When tetragonal ordered Hg₀.₂₅Zn₀.₇₅Ba₀.₅Ca₀.₅O₂ (P4/mmm) (ε = +1.6% along [100], all other strain components zero) is calculated with PBE, the DOS within ~0.4 eV of EF is 0.119 states/eV per atom.
We ran revPBE on hexagonal Nb₅TaN₆ (P6̄2m) ((0001) biaxial strain, ε = -0.8%) and found that its DOS within ~0.4 eV of EF is 0.196 states/eV per atom, its E_strain is 2.917 meV per atom and its ⟨σ∥⟩ (tension positive) is -5.747 GPa.
When tetragonal Ga₈PdLu₂ (P4/mmm) is calculated with r2SCAN, the DOS within ~0.4 eV of EF is 0.302 states/eV per atom.
When trigonal ReW₃S₄Se₄ (P3m1) (at p = 4 GPa) is calculated with optB88-vdW, the DOS within ~0.4 eV of EF is 0.229 states/eV per atom.
When orthorhombic Hf₃PbSe₈ (Cmmm) (+0.75% uniaxial deformation along [010]) is calculated with RPBE, the DOS within ~0.4 eV of EF is 0.431 states/eV per atom.
When monoclinic Zr₆CN₅ (C2/m) ((010) biaxial strain, ε = +0.5%) is calculated with LDA, the DOS within ~0.4 eV of EF is 0.298 states/eV per atom.
We ran PBE on orthorhombic RhMnSi (Pnma) and found that its DOS within ~0.4 eV of EF is 0.539 states/eV per atom, its degree of spin polarisation around EF is -27.60 % and its maximum local spin moment is 3.368 μ_B.
We ran r2SCAN on orthorhombic Mo₂WNbSe₈ (Pmm2) ((010) biaxial strain, ε = +1.5%) (remark: doubtful) and found that its DOS within ~0.4 eV of EF is 0.258 states/eV per atom.
We ran r2SCAN on cubic In₅CuO₈ (F4̄3m) (+1.5% uniaxial deformation along [001]) and found that its DOS within ~0.4 eV of EF is 0.205 states/eV per atom, its E_strain is 0.861 meV per atom and its stress along the uniaxial loading direction (positive for tension) is 1.503 GPa.
When orthorhombic AlBAs₂ (Amm2) is calculated with PBE+D3(BJ), the DOS within ~0.4 eV of EF is 0.114 states/eV per atom.
When monoclinic Nb₃Si₃C₅ (Cm) is calculated with r2SCAN+rVV10, the DOS within ~0.4 eV of EF is 0.174 states/eV per atom.
When Ti4SSe4Te3 (Pm) is calculated with rVV10, the DOS within ~0.4 eV of EF is 0.631 states/eV per atom.
We ran PBE on rhombohedral ordered PdSe₀.₇₅S₁.₂₅ (R3) ((0001) biaxial strain, ε = -1.6%) and found that its DOS within ~0.4 eV of EF is 0.598 states/eV per atom, its E_strain is 3.660 meV per atom and its ⟨σ∥⟩ (tension positive) is -1.952 GPa.
We ran LDA on hexagonal TaAlSe₄ (P6̄m2) (at p = 1.5 GPa) and found that its DOS within ~0.4 eV of EF is 0.668 states/eV per atom.
We ran SCAN on trigonal MoRe₂O₉ (P3̄m1) and found that its DOS within ~0.4 eV of EF is 0.181 states/eV per atom.
When hexagonal Ga₄Ti₅ (P6₃/mcm) (+2% uniaxial deformation along [0001]) is calculated with optB88-vdW, the DOS within ~0.4 eV of EF is 1.109 states/eV per atom.
We ran optB88-vdW on hexagonal V₄HfC₃ (P6₃/mmc) (ε = +2% along [0001], all other strain components zero) and found that its DOS within ~0.4 eV of EF is 0.723 states/eV per atom.
We ran PBEsol on CrVO4-type ferric orthophosphate ((001) biaxial strain, ε = -1%) (remark: doubtful: the average over energy may be far from the value at the Fermi level itself, and can even change the other way) and found that its DOS within ~0.4 eV of EF is 0.261 states/eV per atom and its degree of spin polarisation around EF is -18.48 %.
We ran PBEsol on trigonal NbTaCN (P3m1) (cell parameters taken from TaMoCN) and found that its DOS within ~0.4 eV of EF is 0.466 states/eV per atom.
We ran optB88-vdW on trigonal Hg₃CdMg₂O₆ (P3m1) (remark: doubtful) and found that its DOS within ~0.4 eV of EF is 0.055 states/eV per atom.
When cubic dititanium carbide (Fd3̄m) is calculated with WC, the DOS within ~0.4 eV of EF is 0.527 states/eV per atom.
When monoclinic ordered W₀.₇₅Mo₀.₂₅Si₂ (C2/m) (+1.5% uniaxial deformation along [010]) is calculated with PBEsol, the DOS within ~0.4 eV of EF is 0.126 states/eV per atom, the E_strain is 3.585 meV per atom and the stress along the uniaxial loading direction (positive for tension) is 5.752 GPa.
When monoclinic Ru₂NbZrSi₂ (Pm) (-2% uniaxial deformation along [100]) is calculated with PBE, the DOS within ~0.4 eV of EF is 0.605 states/eV per atom, the E_strain is 4.179 meV per atom and the stress along the uniaxial loading direction (positive for tension) is -4.318 GPa.
We ran PBE on tetragonal Bi₆GaIn₅ (P4̄m2) (remark: doubtful) and found that its DOS within ~0.4 eV of EF is 0.271 states/eV per atom.